DFT results

r2SCAN on r2SCAN+rVV10 geometries run on γ-InSe (R3m) doped with Zn on 6.25% of the In sites (1.1×10²¹ cm⁻³), bulk, supercell with neutral dopants, site next to 3 Se and 1 In in the lower (−z) half-layer, fixed undoped r2SCAN+rVV10 lattice, Wyckoff site symmetry 3m, spin-orbit coupling omitted (remark: not checked against measurements; another form is close in energy, and other methods may prefer it) finished: spectral weight kept by the unfolded band (at the Fermi surface) = 66 %, share of the band on Zn (at the Fermi surface) = 5.5 %, share of the band on the replaced atom before doping (at the Fermi surface) = 1.9 %